1. rhombohedral ordered InP0.5Sb0.5 (R3m, No. 160): DFT (PBEsol) (remark: without LO-TO splitting) maximum zone-center phonon frequency (no LO-TO splitting) 293 cm-1